First-principles data

Rb2Au12Sn7 (P-6), slab: large / r2SCAN meta-GGA (remark: −1.64 eV on another face) / adsorption energy of HCOO by r2SCAN -2.11 eV
Ni3(O2)4 (R-3, rhombohedral), (10-11) face / r2SCAN meta-GGA / adsorption energy of HCOO by r2SCAN 0.12 eV